DFT results

formula	space group	theory	result
SrRhIrP2	P3221	r2SCAN meta-GGA	slope of E_g versus pressure 10.4 meV/GPa; calculated band gap volume deformation potential -1.42 eV; calculated slope of the minimum direct gap vs. ln(V/V_0) -1.23 eV; bulk modulus (K) 136 GPa
BiWO4	Cmcm	r2SCAN+U	single-crystal elastic constant C44 28.5 GPa; single-crystal elastic constant C55 81.1 GPa; single-crystal elastic constant C66 57.8 GPa